Calculated properties

At the transition-state theory on ωB97M(2)//PBE0-D3(BJ) level, the gas-phase reaction Zr(NiPr2)(OMe)3 → ZrH(OMe)3 + iPrN=CMe2 (remark: not checked against measurements; the saddle lies below the separated products) shows a decadic logarithm of k∞ in s⁻¹ at a temperature of 200 °C of -5.4, a decadic logarithm of k∞ in s⁻¹ at a temperature of 300 °C of -2.2 and a decadic logarithm of k∞ in s⁻¹ at a temperature of 400 °C of 0.0.